| Crystal | System | Theory | Remark | Most negative segregation energy among the sites, from the most stable site in bulk W (negative = attractive) [eV] |
|---|---|---|---|---|
| O-doped Σ5 (210)[001] symmetric tilt grain boundary in bcc W | 1.11 solute atoms per nm² | RPBE | the same calculation in r2SCAN missed its lab check | -3.11 |